{"formula": "Li2Ir", "sg": "P63/mmc", "xc": "DFT (r2SCAN)", "K0 [GPa]": 76}
{"formula": "La9Si6O26", "sg": "P3", "xc": "DFT (r2SCAN)", "K0 [GPa]": 93}